DFT results

## spinel Al2CdO4
DFT-r2SCAN results
hydrogenic donor binding energy: 69.3 meV
orbit radius of a donor electron in the hydrogenic model: 11.3 Å
ε_static (point-charge screening): 9.2

## scheelite-type SmAsO4
DFT-r2SCAN results
hydrogenic donor binding energy: 63.52 meV
orbit radius of a donor electron in the hydrogenic model: 9.5 Å
ε_static (point-charge screening): 12.1

## Ca5Ge3O11 (P-1)
DFT-r2SCAN results
hydrogenic donor binding energy: 85.7 meV
orbit radius of a donor electron in the hydrogenic model: 8.0 Å
ε_static (point-charge screening): 10.9

## TeSe (P1)
r²SCAN+rVV10 results
hydrogenic donor binding energy: 3.2 meV
orbit radius of a donor electron in the hydrogenic model: 96.2 Å
ε_static (point-charge screening): 23.7

## CdCa2Se3 (P3m1)
r²SCAN+rVV10 results
hydrogenic donor binding energy: 67.5 meV
orbit radius of a donor electron in the hydrogenic model: 14.6 Å
ε_static (point-charge screening): 7.3

## Mg3SeS2 (Cc)
r²SCAN+rVV10 results
hydrogenic donor binding energy: 96.2 meV
orbit radius of a donor electron in the hydrogenic model: 11.8 Å
ε_static (point-charge screening): 6.4

## ZnMg4Se5 (R3m)
DFT-r2SCAN results
hydrogenic donor binding energy: 59.3 meV
orbit radius of a donor electron in the hydrogenic model: 16.6 Å
ε_static (point-charge screening): 7.3

## Cd4Se3S (P-43m)
r²SCAN+rVV10 results
hydrogenic donor binding energy: 16.4 meV
orbit radius of a donor electron in the hydrogenic model: 45.4 Å
ε_static (point-charge screening): 9.7

## SnAu2BaS4 (C2221)
r²SCAN+rVV10 results
hydrogenic donor binding energy: 45.1 meV
orbit radius of a donor electron in the hydrogenic model: 14.1 Å
ε_static (point-charge screening): 11.6

## defect stannite In2HgTe4
r²SCAN+rVV10 results
hydrogenic donor binding energy: 6.4 meV
orbit radius of a donor electron in the hydrogenic model: 78.1 Å
ε_static (point-charge screening): 14.4

## ZnMg2S3 (Cc)
DFT-r2SCAN results
hydrogenic donor binding energy: 82.1 meV
orbit radius of a donor electron in the hydrogenic model: 12.6 Å
ε_static (point-charge screening): 7.0

## RbSn3As3 (Pnma)
r²SCAN+rVV10 results
hydrogenic donor binding energy: 22.0 meV
orbit radius of a donor electron in the hydrogenic model: 22.4 Å
ε_static (point-charge screening): 14.4

## SnAg2SeS2 (Cmc21)
DFT-r2SCAN results
hydrogenic donor binding energy: 10.2 meV
orbit radius of a donor electron in the hydrogenic model: 61.0 Å
ε_static (point-charge screening): 11.6

## LaBN2 (P-1)
DFT-r2SCAN results
hydrogenic donor binding energy: 96.3 meV
orbit radius of a donor electron in the hydrogenic model: 3.7 Å
ε_static (point-charge screening): 20.7

## AgCu2PS4 (Pmn21)
DFT-r2SCAN results
hydrogenic donor binding energy: 40.2 meV
orbit radius of a donor electron in the hydrogenic model: 18.8 Å
ε_static (point-charge screening): 9.5

## InScS3 (I41/amd)
DFT-r2SCAN results
hydrogenic donor binding energy: 81.1 meV
orbit radius of a donor electron in the hydrogenic model: 6.56 Å
ε_static (point-charge screening): 13.0